When oxygen on a monolayer of Ru on Cu on Ag(111) at -3.5% strain is calculated with the mean of r2SCAN and BEEF-vdW, the adsorption energy of oxygen at a coverage of 1/4 ML is -3.52 eV, the adsorption energy of oxygen on increasing the coverage from 1/4 to 1/2 ML is -3.23 eV, the differential O adsorption energy from 1/2 to 1 ML is -2.31 eV, the Φ(1/4 ML) − Φ(clean) is 0.034 eV, the out-of-plane O vibration frequency at 1/4 monolayer is 461 cm-1 and the energy of surface–subsurface layer interchange in the presence of chemisorbed O is 0.65 eV/atom. When wide sample 3 of the a-Ti0.50(Si,Ge)0.50/Si0.5Ge0.5 contact stack with S in place of Ge in the film (site 3, coordination shell of 4 Ti and 3 Si) is calculated with PET-MAD (a learned potential, unrelaxed), the segregation energy relative to the bulk is -1.33 eV. When Pd migration along Si⁴⁺-O-Si⁴⁺ in a-SiO2 (model D, site 3, Si-O-Si bond angle 115°) is calculated with PET-MAD (a learned potential), the formation energy with respect to the atom in crystalline silicon is 3.01 eV and the diffusion barrier is 0.00616 eV. We ran PET-MAD (a learned potential) on a Σ5(310) grain boundary in copper with sulfur replacing the host atom at both the large-volume and the small-volume site and found that its segregation energy per defect is -0.956 eV and its GB excess volume is 1.94 angstrom. When interfacial C migration in Si(110)/SiO2 at ε = +4.5% (model A, O–Si⁴⁺–O path around site 8, θ(Si–O–Si) = 129° and 153°) is calculated with PET-MAD (a learned potential), the energy after the jump minus energy before is -0.613 eV and the diffusion barrier is 1.78 eV. When a Σ19(331) grain boundary in Cu with Si in hole 1 is calculated with r2SCAN (CP2K, on a learned potential's structure), the area-specific resistance (ASR) is 0.5248 fΩ m². We ran PET-MAD (a learned potential) on a (10-15) Ru GB with C solute in interstitial void 1 and found that its segregation energy per defect is -1.36 eV, its γGB is 1.01 J m⁻² and its GB excess volume is 0.351 angstrom. When the In_Si defect coordinated to 1 Ti and 4 Si at site 1 in plane 1 of Si/a-Ti0.50Si0.50 junction sample 10 is calculated with r2SCAN (VASP, relaxed), the segregation energy relative to the bulk is -0.831 eV, the n-SBH change is 0.0693 eV and the added volume ΔV from the dopant is 8.88 Å^3. When O_ads on Re(0001) covered with one monolayer of Al is calculated with HSE06 (our DFT code), the adsorption energy of oxygen at a coverage of 1/4 ML is -4.52 eV, the adsorption energy of oxygen on increasing the coverage from 1/4 to 1/2 ML is -4.17 eV, the differential O adsorption energy from 1/2 to 1 ML is -4.78 eV and the Φ(1/4 ML) − Φ(clean) is 0.52 eV. When Si(001)/SiO2 interface model A at -6.0% strain with C migrating along NH-Sn-NH around site 4 (NH substituted for both O atoms and Sn for Si⁴⁺, Si-O-Si angles 126° and 162°) is calculated with PET-MAD (a learned potential), the energy after the jump minus energy before is 1.45 eV and the diffusion barrier is 2.71 eV. We ran HSE06 (VASP) on O_ads on Pd(111) covered with one monolayer of Pt and found that its adsorption energy of oxygen at a coverage of 1/4 ML is -0.998 eV, its adsorption energy of oxygen on increasing the coverage from 1/4 to 1/2 ML is -0.411 eV, its differential O adsorption energy from 1/2 to 1 ML is 0.845 eV and its Φ(1/4 ML) − Φ(clean) is 0.18 eV. When Si hopping along Si²⁺-NH(for O)-Si⁴⁺ at a Si(001)/SiO2 interface, model A (across 19: Si-O-Si 144°) is calculated with PET-MAD (a learned potential), the formation energy with respect to the atom in crystalline silicon is 3.69 eV and the energy after the jump minus energy before is 0.524 eV. We ran HSE on P hopping along Si⁰-Si¹⁺-O at a thick Si(001)/SiO2 interface, model D (entry 38: Si-Si 2.33 Å, Si-O-Si 145°) at -3.0% strain and found that its formation energy with respect to the atom in crystalline silicon is 3.32 eV, its energy after the jump minus energy before is -0.885 eV and its diffusion barrier is 1.20 eV. When a Σ9(114) grain boundary in W with S for its roomy atom is calculated with r2SCAN (our DFT code, on a learned potential's structure), the area-specific resistance (ASR) is 1.628 fΩ m². We ran the mean of r2SCAN and BEEF-vdW on O on Cu(111) under +3% strain and found that its adsorption energy of oxygen at a coverage of 1/4 ML is -1.69 eV, its adsorption energy of oxygen on increasing the coverage from 1/4 to 1/2 ML is -0.482 eV, its differential O adsorption energy from 1/2 to 1 ML is 0.924 eV, its Φ(1/4 ML) − Φ(clean) is 1 eV, its out-of-plane O vibration frequency at 1/4 monolayer is 428 cm-1 and its energy of surface–subsurface layer interchange in the presence of chemisorbed O is 0.00 eV/atom. We ran PET-MAD (a learned potential) on a Σ7(123) molybdenum grain boundary with sulfur in interstice 1 and chlorine replacing the host atom at the spacious site and found that its segregation energy per defect is -2.27 eV, its γGB is -2.16 J m⁻² and its GB excess volume is 1.76 angstrom. We ran r2SCAN (our DFT code, relaxing) on the Ru bicrystal boundary on (10-13) and found that its γGB is 0.826 J m⁻² and its GB excess volume is 0.117 angstrom. When the Ga_Si defect coordinated to 2 Ti and 4 Si at site 3 in plane 1 of Si/a-Ti0.33Si0.67 junction sample 2 is calculated with a tunnelling model on HSE06 + spin-orbit coupling, the log₁₀(ρc in Ω·cm²) is -8.85. When the C-decorated Mo Σ5(310) grain boundary (one C in void 3, one substituting for Mo at the compressed site) is calculated with PET-MAD (a learned potential), the segregation energy per defect is -1.82 eV and the GB excess volume is 0.744 angstrom. When B_Ge in the film at the a-Ni0.50Ge0.50/Ge interface (sample 2, site 11, neighbors: 5 Ni, 2 Ge) is calculated with r²SCAN, the added volume ΔV from the dopant is -21.9 Å^3, the residual energy E_res after removing the dopant is 0.0022 eV and the abs(ΔV) remaining after removal of the dopant is 0.63 Å^3. We ran OrbMol (a learned potential, on PBE0 structures) on the insertion of B(SH) into H3Si-SiH3 and found that its overall reaction energy is -276.20 kJ/mol and its singlet-triplet energy gap ΔEST of the attacker is 162.96 kJ/mol. We ran B3LYP-D4 (PySCF) on F2(H3C)Si-OSiF3 and found that its silicon–oxygen bond energy is 6.287 eV and its reaction energy ΔEr with CF• is -0.892 eV. We ran PET-MAD (a learned potential) on the Cu Σ5(310) GB with two C interstitials (sites 1 and 3) and found that its segregation energy per defect is -0.283 eV, its γGB is 0.496 J m⁻² and its GB excess volume is 0.687 angstrom. We ran r2SCAN (VASP) on a Σ5(310) grain boundary in Co with C in hole 1 and found that its segregation energy per defect is -0.878 eV and its γGB is 0.691 J m⁻². We ran PET-MAD (a learned potential) on the Rh Σ5(210) GB with S_i (site 1) + Si_i (site 2) and found that its segregation energy per defect is -1.36 eV, its γGB is -1.32 J m⁻² and its GB excess volume is 2.08 angstrom. We ran r2SCAN (VASP, relaxed) on B for Si in the film (site 2, with 2 Ti, 3 Ge and 2 Si as neighbours) at a contact of amorphous Ti0.50(Si,Ge)0.50 on Si0.5Ge0.5, sample 1 and found that its segregation energy relative to the bulk is -0.468 eV, its n-SBH change is 0.153 eV and its added volume ΔV from the dopant is -7.37 Å^3. We ran a tunnelling model on HSE06 + spin-orbit coupling on the P_Si defect coordinated to 2 Pt and 2 Si at site 1 in plane 1 of Si/a-Pt0.50Si0.50 junction sample 3 and found that its log₁₀(ρc in Ω·cm²) is -8.48. When a Σ13(134) grain boundary in Rh with F at interstitial sites 1 and 2 is calculated with PET-MAD (a learned potential), the segregation energy per defect is -1.90 eV, the γGB is -0.225 J m⁻² and the GB excess volume is 0.760 angstrom. We ran r2SCAN (VASP, on a learned potential's structure, coarse mesh) on a Ru (11-23) grain boundary with S at interstitial site 1 and C at interstitial site 2 and found that its segregation energy per defect is -1.55 eV and its γGB is 0.109 J m⁻². When Ga substituting for Ge in the amorphous layer at the Ti0.50(Si,Ge)0.50/Si0.5Ge0.5 interface (site 11, coordinated by 5 Ti, 2 Ge and 1 Si, sample 11) is calculated with a tunnelling model on r2SCAN (VASP, relaxed), the log₁₀(ρc in Ω·cm²) is -9.14. We ran PET-OMATPES (a learned potential) on a Σ5(310) grain boundary in Co, second form, with B in hole 1 and B in hole 2 and found that its segregation energy per defect is -2.01 eV, its γGB is -1.53 J m⁻² and its GB excess volume is 0.443 angstrom. We ran ωB97M-V (Psi4, basis: jun-cc-pV(Q+d)Z) on the reaction in which H2FSi–CF3 eliminates CF2 and found that its barrier is 1.193 eV and its energy of products relative to reactants is 0.504 eV.